With r²SCAN+D3(BJ), we obtain for NbMo2ReS8 [Imm2] a unit cell dimension a of 3.182 Å, a lattice parameter b of 24.74 Å and a c-axis length of 5.512 Å.

Calculations on Mg6Se2STe3 [P31m] with DFT-PBEsol yield a static dielectric constant ε0 of 7.9.